Simulation summary

Crystal, Symmetry, Theory, Remark, Formation energy referenced to the Fmmm phases of Sc₂Co₃Cu₄ and Sc₂Co₃Au₄ [meV per atom]
Sc₂Co₃Cu₂Au₂, Fmm2, BEEF-vdW, doubtful: it includes the strain energy of another functional's geometry, -31.31